HSE06 on r2SCAN geometries predicts that an O atom (bonded to 1 In, 1 Ga and 1 Zn; to 2 In and 1 Ga without the defect; 2.22 Å from the defect) at an O vacancy holding one H (charge +1; as H on metal; the missing O was bonded to 1 In and 3 Zn; nearest metals Zn at 1.9 Å, Zn at 2.3 Å, In at 2.6 Å, Zn at 2.9 Å and Ga at 3.2 Å) in melt-quenched amorphous InGaZnO$_{4}$ (quench rate 270 K/ps) (remark: such values missed their lab check; a learned potential made the glass; includes a lasting rearrangement of the glass) has a ¹⁷O quadrupole coupling constant (C_Q) of 4.06 MHz.